Computed values

[MACE-MPA-0 (machine-learned potential)] TiCrAlC (11-20) in P-6m2, 5.8-Å-thick slab: surface energy σ = 2.25 J m⁻²
[HSE06] RbK2NbO4 (100) in I-42m, 11.8-Å-thick slab: calculated band gap = 4.41 eV
[r2SCAN] YbPt5 in P6/mmm: atomic volume = 17.9 Å³/atom
[LDA] barium hexafluorostannate (BaSnF6) in Fm-3m: calculated min. direct gap = 5.704 eV